Simulation summary

When ZrO2, polar orthorhombic phase (Pca21) (film orientation (101), biaxial strain -2%, switching mode uniform, path via tetragonal) is calculated with r2SCAN+rVV10, the average anion displacement relative to the cations is 0.610 Å and the mean effective charge of an anion over its switching displacement is -1.99 e.

When polar orthorhombic (Pca21) ZrO2 with La on 6.25% of the cation sites and H on 3.12% of the anion sites (zero stress, single Zr30La2O62H2 SQS, homogeneous polarization switching via the tetragonal phase) is calculated with r2SCAN+rVV10, the average anion displacement relative to the cations is 0.539 Å and the mean effective charge of an anion over its switching displacement is -1.90 e.

When Hf0.5Zr0.5O2, polar orthorhombic phase (Pca21) ((101) film, -2% biaxial strain, Hf16Zr16O64 SQS cell, homogeneous polarization switching with polar and spacer layers interchanged) is calculated with r2SCAN+rVV10, the average anion displacement relative to the cations is 0.603 Å and the mean effective charge of an anion over its switching displacement is -1.97 e.

When wurtzite AlN with Be on 8.33% of the cation sites and Ti on 8.33% of the cation sites (stress-free, one quasi-random Al40Be4Ti4N48 cell, uniform polarization reversal through the layered hexagonal structure) is calculated with r2SCAN+rVV10, the average anion displacement relative to the cations is 1.136 Å and the mean effective charge of an anion over its switching displacement is -2.98 e.

When orthorhombic Pca2_1 HfO2 with La and Si on 12.5% and 6.25% of the cation sites and compensating V_O on 3.12% of the O sites (σ = 0, one Hf26La4Si2O62 SQS supercell, coherent polarization reversal with polar/spacer layer exchange) is calculated with r2SCAN+rVV10, the average anion displacement relative to the cations is 0.442 Å and the mean effective charge of an anion over its switching displacement is -1.94 e.

We ran r2SCAN+rVV10 on substoichiometric polar Pca2_1 HfO2 with uncompensated oxygen vacancies occupying 3.12% of the O sublattice ((001)-oriented film under -2% in-plane biaxial strain, Hf32O62 cell, homogeneous switching through the tetragonal structure) and found that its average anion displacement relative to the cations is 0.625 Å and its mean effective charge of an anion over its switching displacement is -2.01 e.

When cation-codoped polar orthorhombic Hf0.5Zr0.5O2 containing Al (6.25% of cation sites) and Ta (6.25% of cation sites) ((001) film, -2% biaxial strain, Hf14Zr14Al2Ta2O64 SQS cell, homogeneous polarization switching with polar and spacer layers interchanged) is calculated with r2SCAN+rVV10, the average anion displacement relative to the cations is 0.558 Å and the mean effective charge of an anion over its switching displacement is -2.05 e.

When Sc-doped polar orthorhombic ZrO2 (Pca2₁) with Sc on 12.5% of cation sites and charge-compensating vacancies on 3.12% of O sites ((001) film with εxx = εyy = -2% in the film plane, one Zr28Sc4O62 SQS supercell, all polar units switched together via the tetragonal phase) is calculated with r2SCAN+rVV10 (remark: the polar phase is strongly distorted), the average anion displacement relative to the cations is 0.389 Å and the mean effective charge of an anion over its switching displacement is -2.07 e.

We ran r2SCAN+rVV10 on B4 AlN with 4.17% P occupancy of the anion site (Al48P2N46 cell relaxed to zero stress, spatially uniform P reversal passing through the layered hexagonal configuration) and found that its average anion displacement relative to the cations is 1.182 Å and its mean effective charge of an anion over its switching displacement is -2.95 e.

We ran r2SCAN+rVV10 on Sr-doped polar orthorhombic Hf0.5Zr0.5O2 (Pca2₁) with Sr on 3.12% of cation sites and charge-compensating vacancies on 1.56% of O sites ((111) film with εxx = εyy = -1% in the film plane, one Zr16Hf15SrO63 SQS supercell, all polar units switched together via the tetragonal phase) and found that its average anion displacement relative to the cations is 0.546 Å and its mean effective charge of an anion over its switching displacement is -1.97 e.